{"formula": "rhombohedral Zr2BC", "sg": "R-3m, no. 166", "case": "(10-10)-oriented surface, slab thickness = 4.8 Å", "xc": "AM05", "work function [eV]": 2.92}
{"formula": "trigonal ordered WS0.5Se1.5", "sg": "P3m1, no. 156", "case": "bromine incorporated on the selenium sublattice (site 1 of 3), 1 of 12 replaced", "xc": "PBE+D3(BJ)", "remark": "doubtful", "theoretical maximum bandgap in the neighbourhood of the Fermi energy [eV]": 0.615}
{"formula": "hexagonal InY2", "sg": "P6_3/mmc, no. 194", "case": "(11-20)-oriented surface, slab thickness = 10.6 Å", "xc": "PBEsol", "specific surface energy [J/m^2]": 1.04}
{"formula": "antifluorite Li2Te", "sg": "Fm-3m", "case": "(311) surface, 11.8 Å film", "xc": "PBE", "VBM depth below vacuum [eV]": 4.62}
{"formula": "trigonal SnSi5Ge6", "sg": "P3m1, no. 156", "case": "bismuth incorporated on the silicon sublattice (site 2 of 5), 1 of 20 replaced", "xc": "PBE", "theoretical gap between the highest occupied and lowest unoccupied levels [eV]": 0.000}
{"formula": "V4GaS8", "sg": "F-43m", "case": "(001) surface, 9.6 Å film", "xc": "PBEsol", "net magnetic moment μ [Bohr magnetons per atom]": 0.23}
{"formula": "monoclinic Ti5NiBPbSi", "sg": "Pm, no. 6", "xc": "PBEsol", "average distance from Si to its 9 nearest neighbors [Å]": 2.583, "average distance from Pb to its 9 nearest neighbors [Å]": 2.801}
{"formula": "rhombohedral indium sulfide", "sg": "R-3m, no. 166", "case": "2D form, 1-layer slab", "xc": "r²SCAN+D3(BJ)", "mean nearest-neighbour distance [Å]": 2.573, "separation of the outermost nuclei along the surface normal [Å]": 6.013, "lattice parameter along the a axis [Å]": 3.796}
{"formula": "Sr3CaAs2H2", "sg": "Fmmm", "xc": "PBE", "mixing energy relative to Sr2AsH and Ca2AsH in the P4/mmm structure [meV/atom]": 14.06}
{"formula": "rhombohedral Al2Hf5C3", "sg": "R-3m, no. 166", "case": "sulfur incorporated on the carbon sublattice (site 2 of 2), 1 of 9 replaced", "xc": "PBE", "lattice parameter along the a axis [Å]": 3.312, "c-axis length [Å]": 50.98, "average distance from the impurity site to the 6 nearest atoms [Å]": 2.434, "volumetric strain based on volume per atom [%]": 1.459}
{"formula": "cubic diamond (carbon)", "xc": "PBE", "lattice parameter along the a axis [Å]": 3.571, "mass density [g/cm³]": 3.505, "mean nearest-neighbour distance [Å]": 1.546, "smallest separation between two non-hydrogen atoms [Å]": 1.546, "measured": "a = 3.567 Å (diamond, 298 K, natural specimen, X-ray diffraction), density 3.5 g/cm³ (diamond, CVD)"}
{"formula": "AlNbO4", "sg": "Pbcn", "case": "(010) surface, 16.9 Å film", "xc": "SevenNet-0 (machine-learned potential)", "specific surface energy [J/m^2]": 1.02}
{"formula": "hexagonal Cu2La", "sg": "P6/mmm, no. 191", "case": "yttrium incorporated on the lanthanum sublattice, 1 of 12 replaced", "xc": "MACE-MPA-0 (machine-learned potential)", "substitutional energy [eV]": -0.03}
{"formula": "monoclinic SnSi4C2Ge3", "sg": "Cm, no. 8", "case": "neutral silicon vacancy (site 3 of 4), 30-atom cell, chemical potentials of the pure elements", "xc": "PBEsol", "E_f [eV]": 2.69}
{"formula": "dhcp La", "sg": "P63/mmc", "case": "(0001) surface, 15.2 Å film", "xc": "CHGNet 0.3.0 (machine-learned potential)", "specific surface energy [J/m^2]": 0.45}
{"formula": "rhombohedral zinc silicon nitride", "sg": "R3m, no. 160", "case": "(11-20)-oriented surface, slab thickness = 9.1 Å", "xc": "PBE+D3(BJ)", "remark": "doubtful: it includes the strain energy of another functional's geometry", "specific surface energy [J/m^2]": 1.39}
{"formula": "Au5CuSn6", "sg": "P-3m1", "case": "neutral Au vacancy (site 3 of 3), 36-atom cell", "xc": "r2SCAN", "remark": "doubtful", "mean density of states in a window of roughly ±0.4 eV centred on EF [states/eV per atom]": 0.329}
{"formula": "CoAs", "sg": "Pnma", "case": "(010) surface, 3.5 Å film", "xc": "PBE", "specific surface energy [J/m^2]": 0.59}
{"formula": "orthorhombic NbZrHfN3", "sg": "Imm2, no. 44", "case": "(010)-oriented surface, slab thickness = 8.9 Å", "xc": "optB88-vdW", "remark": "doubtful", "mean density of states in a window of roughly ±0.2 eV centred on EF [states/eV per atom]": 0.413}
{"formula": "rhombohedral ZnScInO4", "sg": "R3m, no. 160", "case": "(11-20)-oriented surface, slab thickness = 5.1 Å", "xc": "MACE-MPA-0 (machine-learned potential)", "specific surface energy [J/m^2]": 1.05}
{"formula": "monoclinic Zr4CN3", "sg": "C2/m, no. 12", "case": "neutral zirconium vacancy (next to 2 C and 4 N), periodic cell with 32 atoms", "xc": "LDA", "mean density of states in a window of roughly ±0.4 eV centred on EF [states/eV per atom]": 0.274}
{"formula": "InGa3Al2N6", "sg": "Cm", "case": "C substituting for N (next to 3 Al and 1 Ga), 1 in 18", "xc": "HSE06+D3(BJ)-ATM", "theoretical maximum bandgap in the neighbourhood of the Fermi energy [eV]": 1.357, "theoretical gap between the highest occupied and lowest unoccupied levels [eV]": 0.813, "net μ_spin per cell [μB]": 1, "highest spin magnetic moment among all atomic sites [μB]": 0.368}
{"formula": "C16 NiZr2", "case": "(101)-oriented surface, slab thickness = 4.0 Å", "xc": "LDA", "work function [eV]": 3.80}
{"formula": "Ti2Hf", "case": "thin film exposing the (100) face, ~7 Å slab cut parallel to {111} of the cubic parent structure, with Ta occupying the outermost Ti sites", "xc": "LDA", "mean density of states in a window of roughly ±0.2 eV centred on EF [states/eV per atom]": 1.535}
{"formula": "Si3GeS4Se4", "sg": "P1", "xc": "LDA", "remark": "doubtful", "harmonic mean of the directional hole effective masses [mₑ]": 0.509}
{"formula": "orthorhombic niobium pentoxide", "sg": "Pmmn, no. 59", "case": "(010)-oriented surface, slab thickness = 6.4 Å", "xc": "HSE06@PBE", "theoretical E_gap [eV]": 3.84, "measured": "Nb2O5 (phase not stated): band gap 3.4 eV (n-type)"}
{"formula": "β-InSe", "sg": "P63/mmc", "case": "sheet, 1 layer", "xc": "PBE+D3(BJ)", "mean nearest-neighbour distance [Å]": 2.664, "separation of the outermost nuclei along the surface normal [Å]": 5.389, "lattice parameter along the a axis [Å]": 4.032}
{"formula": "orthorhombic TiHf2C3", "sg": "Immm, no. 71", "xc": "PBEsol", "lattice parameter along the a axis [Å]": 3.194, "b [Å]": 4.524, "c-axis length [Å]": 9.569, "mass density [g/cm³]": 10.59, "mean nearest-neighbour distance [Å]": 2.236, "minimum nearest-neighbour distance [Å]": 2.219}
{"formula": "beta′-AgMg", "case": "(110)-oriented surface, slab thickness = 13.9 Å", "xc": "r2SCAN", "mean density of states in a window of roughly ±0.2 eV centred on EF [states/eV per atom]": 0.343}
{"formula": "AsSbCl3I3", "sg": "P3", "case": "sheet, 2 layers", "xc": "LDA", "remark": "doubtful", "E_vac − E_CBM [eV]": 4.62}
{"formula": "rhombohedral Cu3AuO2", "sg": "R-3m, no. 166", "case": "(0001)-oriented surface, slab thickness = 5.8 Å", "xc": "PET-OMat-S (machine-learned potential)", "specific surface energy [J/m^2]": 0.48}
{"formula": "YCI", "sg": "C2/m", "xc": "PET-OMat-S (machine-learned potential)", "remark": "doubtful: it includes the strain energy of another functional's geometry", "formation energy [eV/atom]": -0.98}